Simulation summary

Crystal  Case  Functional  Remark  Result
bare m-HfO₂(001) surface  etch step *Hf + *OH + HF(g) → *Hf-F + H2O(g) (HF turning OH into H2O; once the site has reacted with 1 HF), 1.06 nm² cell  r2SCAN+rVV10  the surface is metastable, as it has a lower form  d(Hf–F) of the new bond in the product 2.03 Å
β-Si3N4(0001) with 6.0 NH2 and 6.0 NH per nm²  etch step (*N)2(*NH)HfF + HF(g) + H2O(g) → (*N)2HfF2···*NH2 + H2O(g) (HF adding across the Hf-N back bond (to *NH), with H2O as the proton's relay; Hf in place of the reacting Si atom; the site also has a dative bond to *NH), 1.50 nm² cell  r2SCAN+rVV10  -  newly formed Hf–F bond distance in the product state 2.00 Å; newly formed N–H bond distance in the product state 1.03 Å